crystal	space group	system	method	remark	result
AlSi2HS	P3m1	on the lattice of GaSi2HS	PBE0	-	calculated direct gap E_g,dir 2.906 eV
O₄SbSc	Cmmm, #65	-0.8% uniaxial strain along [010]	DFT (r2SCAN)	-	longest Sb bond length in the first coordination shell 2.027 Å; mean strain normal to the load axis 0.089 %
Se₃Sr₄Te	I4/mmm, #139	on the lattice of Ba4Se3Te	hybrid DFT (HSE06)	-	calculated electronic band gap 3.00 eV
AlNbTiW	P4mm, #99	-	HISS+SOC	-	bulk elastic modulus 184 GPa
MgLu2C2	P-3m1	-	DFT (PBEsol)	-	heat of formation -0.05 eV/atom
In2Al4N5As	Cm	-	DFT (r2SCAN)	-	heat of formation -0.82 eV/atom
dolomite-type B₂BaO₆Sn	-	-	DFT (PBEsol)	without LO-TO splitting	highest-frequency Γ mode without LO–TO splitting 1222 cm^-1
AlGa₃P₂Sb₂	R3m, #160	+2.4% uniaxial strain along [11-20], other dimensions held	CAM-B3LYP+SOC	-	total energy per atom referenced to zero strain 6.015 meV per atom; uniaxial tensile stress (negative in compression) 3.177 GPa